monoclinic BaCaSn2O6 (space group Pm) was studied in MACE-MPA-0 (machine-learned potential), where its softest optical mode frequency at q = 0 (negative if unstable) equals -75.05 cm-1.

Within DFT-PBEsol, CuPt-ordered InGaAs2 (space group R3m) ((0001)-plane biaxial strain: -0.5%) is found to have a softest optical mode frequency at q = 0 (negative if unstable) of 46.80 cm-1.

tetragonal Pt2NCl (space group P-4m2) ((001)-plane biaxial strain: +0.8%) was studied in DFT-PBEsol, where its softest optical mode frequency at q = 0 (negative if unstable) equals 102.1 cm-1.

HfGeSi2N4O2 (space group P1) was studied in MACE-MPA-0 (machine-learned potential), where its softest optical mode frequency at q = 0 (negative if unstable) equals 98.89 cm-1.

Within DFT-r2SCAN, NiCu2 (space group I4/mmm) (+1.6% biaxial strain in the (001) plane) is found to have a softest optical mode frequency at q = 0 (negative if unstable) of 171.2 cm-1.

MgZn (space group P-6m2) (+1.5% biaxial strain in the (0001) plane) was studied in PET-MAD-S 1.6 (machine-learned potential), where its softest optical mode frequency at q = 0 (negative if unstable) equals 140.6 cm-1.

tetragonal SrCaTi2O6 (space group I-42m) (applied [100]–[001] shear of +1.5%) was studied in DFT-PBEsol, where its softest optical mode frequency at q = 0 (negative if unstable) equals -58.24 cm-1.

Within DFT-PBEsol, trigonal CdBe3S3Se (space group P3m1) is found to have a softest optical mode frequency at q = 0 (negative if unstable) of 49.56 cm-1, a ⟨ε∞⟩ of 5.920, a long-wavelength index of refraction (isotropic average) of 2.433 and a double refraction (ne − no) of 0.108.

monoclinic MgCdCu4O6 (space group Cm) was studied in CHGNet 0.3.0 (machine-learned potential), where its softest optical mode frequency at q = 0 (negative if unstable) equals 58.33 cm-1.

Within SevenNet-0 (machine-learned potential), tetragonal SrAu2Se4 (space group I4_1/a) is found to have a softest optical mode frequency at q = 0 (negative if unstable) of 10.25 cm-1.

Within PET-OMat-S (machine-learned potential), tetragonal ScNbO4 (scandium orthoniobate) (space group P-4m2) (P = 6 GPa) is found to have a softest optical mode frequency at q = 0 (negative if unstable) of -122.2 cm-1.

Within PET-OMat-S (machine-learned potential), monoclinic PtPd2NiSi4 (space group Pm) is found to have a softest optical mode frequency at q = 0 (negative if unstable) of 73.98 cm-1.

tetragonal Mg2PdZn (space group P4/mmm) (-2% [110] uniaxial strain) was studied in DFT-PBE, where its softest optical mode frequency at q = 0 (negative if unstable) equals 119.7 cm-1.

tetragonal Sn2ZrTiO6 (space group P4mm) was studied in MACE-MPA-0 (machine-learned potential), where its softest optical mode frequency at q = 0 (negative if unstable) equals -25.93 cm-1.

α-germanium monotelluride (space group R3m) was studied in DFT-PBE, where its softest optical mode frequency at q = 0 (negative if unstable) equals 89.64 cm-1.

trigonal H2NiO2 (space group P-3m1) was studied in vdW-DF-C09, where its softest optical mode frequency at q = 0 (negative if unstable) equals 332.5 cm-1.